When Ni at the Cu position (Ni_Cu) in triclinic K4Cu2Te2S (space group P-1) is calculated with the study of a defect (r2SCAN, along one configuration coordinate), the defect's Huang-Rhys factor is 14.9 and the room-temperature width of the acceptor's emission band is 0.31 eV. When Ni at the Cu position (Ni_Cu) in orthorhombic NaCuHgHfO4 (space group Pbcm) is calculated with the study of a defect (r2SCAN, along one configuration coordinate), the defect's Huang-Rhys factor is 25.5 and the room-temperature width of the acceptor's emission band is 0.55 eV. We ran the study of a defect (r2SCAN, along one configuration coordinate) on P on S's site in Li4Zn3S5 (space group R3m) and found that its defect's Huang-Rhys factor is 18.8. We ran the study of a defect (r2SCAN, along one configuration coordinate) on P at the S position (P_S) in tetragonal K2PdSi5S12 (space group P4/mbm) and found that its defect's Huang-Rhys factor is 6.3. We ran the study of a defect (r2SCAN+rVV10, along one configuration coordinate) on P on S's site in HfS3 (space group P21/m) and found that its defect's Huang-Rhys factor is 9.4 and its room-temperature width of the acceptor's emission band is 0.30 eV. When Si at the P position (Si_P) in tetragonal In2GaAlP4 (space group I-4) is calculated with the study of a defect (r2SCAN+rVV10, along one configuration coordinate), the defect's Huang-Rhys factor is 3.9 and the room-temperature width of the acceptor's emission band is 0.21 eV. We ran the study of a defect (r2SCAN+rVV10, along one configuration coordinate) on Be on Al's site in AlSeI (space group Pnma) and found that its defect's Huang-Rhys factor is 14.8. We ran the study of a defect (r2SCAN, along one configuration coordinate) on P at the S position (P_S) in triclinic RbGaSi2S6 (space group P1) and found that its defect's Huang-Rhys factor is 10.8.